According to HSE06, orthorhombic ScPrO3 has an E_form of -3.61 eV/atom.